Formula	Symmetry	Case	Functional	Remark	Result
O vacancy with added 2 H near the interface of Hf0.5Zr0.5O2/SiO2 on Si(001)	-	0.1 Å into the amorphous SiO2 from interface 2, the first interface of SiO2 with Hf0.5Zr0.5O2	HSE06	one site in one model; shallow levels aren't counted	ground-state charge state in the p-type limit (E_F at the Si VBM) 2 e; equilibrium defect charge for the Fermi level at E_C of Si 0.00 e
C-type yttrium oxide	-	Zr_Y-Zr_Y complex, in its lowest form at each charge	HSE06	the pair may not be bound; not checked against measurements	lowest diagonal component of the elastic dipole tensor in its principal axes, for charge state +2 and a Fermi level at the valence band edge (positive if it swells the crystal) -14.6 eV; middle eigenvalue of the elastic dipole tensor, charge state +2, E_F at the valence band maximum (positive for lattice expansion) -12.9 eV; largest elastic dipole eigenvalue at charge +2, Fermi energy at the valence-band maximum (positive if the lattice expands) -11.4 eV
non-crystalline In-Zn oxide of metal composition In:Zn = 1:5	-	O atom (bonded to 1 In and 2 Zn; 3.75 Å from the defect) at an O vacancy (charge +2; the missing O was bonded to 4 Zn; nearest metals Zn at 2.0 Å, Zn at 2.1 Å, Zn at 2.3 Å, Zn at 2.5 Å and Zn at 3.3 Å)	r2SCAN	not checked against measurements; a learned potential made the glass; includes a lasting rearrangement of the glass; without the cell's charged background, about 0.2 eV higher per unit of positive charge; with the core hole its sign may differ	O 1s binding energy shift without final-state effects, relative to the O average in the defect-free film -0.06 eV; O 1s binding energy shift without final-state effects, relative to the same atom in the absence of the defect 0.24 eV
zinc-blende InP	F-43m	interstitial Au, charge +1, no free-carrier scattering, 1e20 defects/cm³	r2SCAN + T-matrix and Boltzmann transport	this method missed its lab check on dopants that give free carriers; the defect's scattering is probably a little low	κ_lat at 300 K with boundary scattering (L = 20 nm) 3.15 W/m-K; κ_lat at 300 K with boundary scattering (L = 100 nm) 5.72 W/m-K; κ_lat at 300 K with boundary scattering (L = 1000 nm) 8.97 W/m-K
the transition state of the gas-phase protolysis V(N(CH3)2)4 + N2H4 → V(N(CH3)2)3(NH2NH) + HN(CH3)2	-	doublet path	ωB97X-D3(BJ)	-	unsigned imaginary frequency ν_i 1092 cm⁻¹; overall charge on the first reactant's atoms by Hirshfeld (stockholder) partitioning 0.10 e; total spin population on the atoms of the first reactant 0.98
fluorinated wurtzite ZnO(10-10) with 11.9 F per nm²	-	F atom (in ClF; bonded to Cl) of reacted ClF3 (split into ClF2 (on O and Zn) and F (on Zn)), coverage 0.75 per nm²	PBEsol ΔSCF on r2SCAN+rVV10 geometries	its lab check passed, but had no case like this; the surface is metastable, as it has a lower form; other products may be lower; less sure, as electrons probably drifted into a level that the hole pulls down	E_B(F 1s) (adsorbate-free surface E_vac = 0, calibrated to one experimental line) 692.48 eV
breaking of the Si-O bond in Si(OH)3-OAl(OH)3⁻ by OH⁻ in aqueous solution, with the anion as a cluster model of a silicate of Al	-	3 further explicit waters, etchant at 1 mol/L, associative path	ωB97M-V/C-PCM//B3LYP-D4	this method missed its lab check; continuum solvation is poor at so high a charge; includes the metal's uptake of water; the metal may hold too few waters; forms with a further bridge, which can be much lower, were left out	ΔG(IM2) relative to isolated reactants (adduct, T = 25 °C) 53.3 kJ/mol; Gibbs free energy of TS3 (Si-O bond cleavage) relative to the separated reactants at 25 °C 65.4 kJ/mol
layered perovskite Sr4Ti3O10 (Ruddlesden-Popper) with 1 La in place of Sr and 1 Sc in place of Ti for every 2 formula units	-	lowest arrangement found, stress-free, space group P1, the ideal Ruddlesden-Popper cell's axes a ≤ b	r2SCAN+rVV10	this method missed its lab check; the Ruddlesden-Popper cell can't hold tilts that may lower it; the cell is polar, so this may be a frozen ferroelectric's response	soft phonon frequency for polarization along a 92 cm⁻¹; frequency of the b-polarised soft phonon 123 cm⁻¹; soft TO mode frequency for E ∥ c 321 cm⁻¹; ratio of the soft-mode dielectric strength to the ionic permittivity along a 0.31; soft-mode dielectric strength normalised to the sum over all polar phonons (E ∥ b) 0.33; relative contribution of the soft mode to the lattice dielectric constant along c 0.22
atomic O on the Ni-terminated δ-Ni2Si(100) surface	-	axes b < a < c, 1.9 O atoms/nm², most stable site	RPBE on rescaled rev-vdW-DF2 geometries	the same calculation in rev-vdW-DF2 missed its lab check on pure metals; the clean slab may be magnetic	binding energy of O on the surface with respect to gaseous H2O − H2 (negative when exothermic) -0.03 eV
surface-hydroxylated m-ZrO2(-111) (4.5 OH_br/nm²)	-	O atom (bonded to H and C; donating an H bond to O) of intact adsorbed EtCOOH, coverage 0.75 per nm²	r2SCAN+rVV10	at best metastable, as a reacted form is lower; a bond of the surface opens	bond length d(O-H) 1.11 angstrom; bond length d(O-C) 1.28 angstrom; H···O hydrogen-bond length (as donor) 1.33 angstrom; vertical offset Δz from the highest non-H atom of the pre-adsorption surface 1.8 angstrom
non-crystalline Ga-Zn oxide of metal composition Ga:Zn = 1:5	-	Zn atom (with a share of the trapped electrons; neighbours O at 1.87 and 2.02 Å; nearest metal Zn at 2.44 Å; 3.09 Å from the defect) at interstitial H (charge -1; as a hydroxyl; nearest metals Zn at 2.4 Å, Zn at 2.5 Å, Zn at 2.5 Å, Zn at 2.8 Å and Zn at 3.1 Å)	r2SCAN	such values missed their lab check; a learned potential made the glass; it may ionize in a larger cell; metals trap two of the electrons, and in HSE06 such forms are almost never as stable as charge +1	C_Q (e²qQ/h) of ⁶⁷Zn 36.1 MHz; electric field gradient asymmetry parameter 0.71
chlorine-on-oxygen substitutional defect in InGaZnO4 (amorphous, low density, 5.53 g/cm³)	-	at an O site originally bonded to Ga at 1.86 Å, Zn at 1.96 Å, In at 2.11 Å	HSE06	a learned potential made the glass; not checked against measurements; one site in one model	Fermi level, counted upwards from the conduction band minimum, at which the ion takes two electrons and parts into a neutral O vacancy and a distant ion (charge +1) 0.56 eV
hydroxylated anatase TiO2(001) at a terminal OH coverage of 4.7 nm⁻²	-	O atom (bonded to Mo) of intact adsorbed MoO2Cl2, coverage 0.78 per nm²	HSE06 ΔSCF on r2SCAN+rVV10 geometries	not checked against measurements; the real surface's full reconstruction is left out	O 1s binding energy shift relative to O bonded to Mo in gas-phase MoO2Cl2 -1.14 eV
structurally amorphous Ru36Al54O10	-	melt-quenched	r2SCAN on PBEsol geometries	its elements have begun to separate, so it may depend on the cell's size; a learned potential made the glass	density of states at the Fermi level 0.41 states/(eV atom)
non-crystalline In-Zn oxide of metal composition In:Zn = 2:1	-	O atom (bonded to 3 In and 1 Zn; 3.64 Å from the defect) at an O vacancy holding two H (charge 0; as two H on metals; the missing O was bonded to 4 In; nearest metals In at 2.1 Å, In at 2.3 Å, In at 2.4 Å, In at 2.8 Å and Zn at 3.7 Å)	HSE06 on r2SCAN geometries	such values missed their lab check; a learned potential made the glass	¹⁷O C_Q 1.38 MHz
hydroxylated monoclinic HfO2 (-111) facet with 2.3 terminal OH and 2.3 μ-OH groups per nm²	-	intact adsorbed Hf(OtBu)4, coverage 0.57 per nm²	r2SCAN on r2SCAN+rVV10 geometries	-	adsorption-induced vacuum level shift ΔE_vac (relative to the surface without adsorbate) -0.67 eV
α-cristobalite SiO2(101) slab bearing 4.9 single silanols (≡Si-OH) per square nanometer of surface	-	band of the twist of CH2 bonded to C and O (mixed with the rock of CH3 bonded to C; one mode per cell) at the reacting site after the step O-H* + SiMe3(OEt) → O-SiMe2(OEt)* + CH4, 1.6 nm² cell	r2SCAN+rVV10	such values missed their lab check in r2SCAN+rVV10; the product may have lower forms	harmonic vibrational wavenumber ν̃ 1312 cm⁻¹
rutile tin dioxide	-	Ta_Sn-Vac_Sn complex, in its lowest form at each charge	HSE06	not checked against measurements	relaxation volume in charge state -3 with the Fermi level at the valence band maximum 8.0 Å³; charge-state -3 relaxation volume, Fermi level pinned to the conduction band edge -18.4 Å³; linear strain dependence of the formation energy under in-plane biaxial tension on (001), defect charge -3, Fermi level pinned at the valence band edge -184 meV/%; strain coefficient of the formation energy for uniaxial stress along [100], tension positive, charge state q = -3, E_F = VBM -38 meV/%
Ga vacancy near the interface of an Al2SiO5 layer on a GaN(0001) substrate	-	1.5 Å into the GaN from interface 2, the N face, (000-1), of GaN against Al2SiO5, at a site bonded to 4 N	TASK	one site in one model; a metastable level in HSE06; the same calculation in HSE06 missed its lab check	thermodynamic charge-state transition energy (0/-1) from the valence band top of GaN 0.90 eV
non-crystalline In-Ga oxide of metal composition In:Ga = 2:1	-	Ga atom (bonded to 5 O; 2.49 Å from the defect) at interstitial H (charge +1; as a hydroxyl; nearest metals Ga at 2.5 Å, In at 2.7 Å, In at 2.8 Å, Ga at 3.1 Å and In at 3.1 Å)	HSE06 on r2SCAN geometries	such values missed their lab check; a learned potential made the glass; includes a lasting rearrangement of the glass; the sign means little, as η is near 1	C_Q(⁷¹Ga) -14.6 MHz
Cu2Al3	P-3m1	Cl at a vacancy of Cu near Cu on Al's site, replacing one 2d Al atom	r2SCAN	-	ΔV_rel, 180-site supercell 12.8 Å³; minimum interatomic distance between the defect atom and Cu 2.16 angstrom; net atomic charge of the Cl defect atom from Bader analysis -1.02 e
HfS2(P-3m1):Br_S 5.56%, 1.7×10²¹ cm⁻³	-	bulk layered crystal, periodic array of neutral dopants, at the undoped r2SCAN+rVV10 lattice, no spin-orbit coupling	TASK on r2SCAN+rVV10 geometries	not checked against measurements	electron–dopant scattering potential (rms matrix element × cell volume) for states 0.76 Å⁻¹ apart and 0.17 eV from the band edge 23 eV Å³
amorphous indium gallium zinc oxide with an atomic ratio of In:Ga:Zn = 1:1:2	-	O atom (bonded to 1 In, 1 Ga and 2 Zn; 2.76 Å from the defect) at two interstitial H from a split H2 (charge 0; as one H on metal and a hydroxyl; the metals nearest to either H are Zn at 1.6 Å, Zn at 2.5 Å, In at 2.6 Å, In at 2.6 Å and In at 2.8 Å)	r2SCAN	such values missed their lab check; a learned potential made the glass	¹⁷O C_Q -2.75 MHz; electric field gradient asymmetry parameter 0.89
the reaction Al(acac)Cl* → Al(acac)* + Cl* on Al-terminated Ni2Al3(10-11)	-	acac: acetylacetonate	optB88-vdW//rev-vdW-DF2	the same calculation in rev-vdW-DF2 missed its lab check; the saddle has no imaginary mode on a rigid slab	barrier height from the adsorbed reactant to the transition state 0.66 eV
otherwise clean Ge(001)-(2×1) surface	-	reaction Si2H5* → SiH(SiH3)* + H* (decomposition of an adsorbed fragment; the group's H moves to a surface Ge atom that is bonded to its site, and its Si atom bonds to a surface Ge atom that is bonded to its site) at neighbouring atoms of two dimers in one row (Ge-Si2H5 and Ge-H), 2.56 nm² cell	r2SCAN+rVV10	not checked against measurements; a state with two lone dangling bonds may have a lower, spin-polarized form	reaction energy ΔE 0.13 eV
hexagonal La2O3	P-3m1	N on O's site next to interstitial H, charge +1, spin 1/2, on the O site with 6 La at a mean 2.73 Å, about C1 symmetry, nucleus: H with 1 N at 1.03 Å and 3 La at 2.47 to 2.52 Å, part of the defect, 1.03 Å from the atom with the most spin	r2SCAN on HSE06 geometries	this charge is never the stable one	isotropic ¹H HFCC a_iso -47.1 MHz; T(¹H) (A∥ = A_iso + 2T) 25.1 MHz; net spin within the atom's Voronoi cell 0.051 electrons
O3/SrO-terminated tetragonal SrTiO3(001) (clean)	-	coverage 0.83 per nm², reacted: split into O (on O and Sr) and O2 (on Sr), 1 O-O bond opened	rev-vdW-DF2//r2SCAN+rVV10	the real surface's reconstruction is left out; other products may be lower	reactive adsorption energy from the gas (negative if exothermic) -1.89 eV
ZrO2/SiO2 on Si(001)	-	O atom (bonded to 2 Si at 1.63 to 1.64 Å with an angle of 166°; 2.8 Å from the defect's centre; 2.8 Å into the amorphous SiO2 from the Si/SiO2 interface at the channel's upper face) at interstitial H (charge 0; spin moment 1 μB; 1.3 Å into the amorphous SiO2 from the Si/SiO2 interface at the channel's upper face) in a stack	PBEsol ΔSCF on HSE06 geometries	atoms' shifts narrowly missed their lab check; one small model of the interface	initial-state effect on the O 1s core-level shift relative to the mean O 1s line of pristine amorphous SiO2 on the channel's upper face 0.09 eV; relaxation (final-state) component of the O 1s BE shift with respect to the mean line in the undefected amorphous SiO2 on the channel's upper face -0.13 eV
Nb4N3	I4/mmm	bound F–vacancy pair, with the vacancy on the N site,, the lowest of the inequivalent N sites	RPBE on rescaled r2SCAN geometries	not checked against measurements; the lowest interstitial has a host atom off its site, which may take a high barrier to reach	log₁₀ c_v for 50% F trapping at 100 °C (c_v in vacancies per host atom) -11.3; log₁₀ c_v for 50% F trapping at 400 °C (c_v in vacancies per host atom) -6.2; log₁₀ c_v for 50% F trapping at 800 °C (c_v in vacancies per host atom) -3.8
amorphous In-Ga-Zn oxide (In:Ga:Zn = 10:1:1)	-	In atom (neighbours O at 1.99, 2.05, 2.06 and 2.07 Å; nearest metal Zn at 3.15 Å; 2.17 Å from the defect) at an O vacancy (charge +2; the missing O was bonded to 4 In; nearest metals In at 2.0 Å, In at 2.2 Å, In at 2.3 Å, In at 2.3 Å and Ga at 3.4 Å)	r2SCAN	not checked against measurements; a learned potential made the glass; without the cell's charged background, about 0.2 eV higher per unit of positive charge; with the core hole its sign may differ	In 1s binding energy shift without final-state effects, relative to the In average in the defect-free film 0.09 eV; In 1s binding energy shift without final-state effects, relative to the same atom in the absence of the defect 0.65 eV
WCl6 (g) + 6 HI (g) = W (s) + 3 I2 (g) + 6 HCl (g)	-	-	ωB97M-V with measured sublimation enthalpies	this method missed its lab check	enthalpy of reaction at 298 K 0.07 eV
amorphous indium gallium zinc oxide with an atomic ratio of In:Ga:Zn = 1:3:2	-	O atom (bonded to 2 Ga and 1 Zn at 1.81 to 1.94 Å), defect-free, quenched sample 8	HSE06 on r2SCAN geometries	such values missed their lab check; a learned potential made the glass	¹⁷O C_Q 5.88 MHz